DFT results

We ran RPBE//r²SCAN+rVV10 on the etch step (*Si)(*SiH)2SiH + H2O(g) + H2O(g) → (*Si)(*SiH)SiH(OH) + *SiH2 + H2O(g) (H2O breaking the Si-Si chain bond, with a second H2O as the proton's relay) on Si(110), with one H on each top Si atom (1.25 nm² cell) (remark: r2SCAN+rVV10 missed its lab check on barriers; a lower path may exist) and found that its activation energy from the adsorbed state is 2.37 eV, its transition state energy E_TS referenced to the free reactants is 2.28 eV and its reverse activation energy relative to the adsorbed products is 1.58 eV.

We ran HSE06-D3(BJ)//r²SCAN+rVV10 on the etch step (*O)2SiF2 + HCl(g) + H2O(g) → (*O)SiClF2 + *OH + H2O(g) (HCl breaking the Si-O back bond, with H2O as the proton's relay; once the site has reacted with 1 HF) on α-cristobalite SiO2(101) with 4.9 single silanols per nm² (1.63 nm² cell) (remark: r2SCAN+rVV10 missed its lab check on barriers; a higher saddle may lie on the way; the saddle covers only a later part of the step; the saddle covers only part of the step) and found that its E_a from the initial state of the path is 1.06 eV, its apparent activation barrier relative to the separated reactants is 0.08 eV and its reverse activation energy from the adsorbed products is 0.40 eV.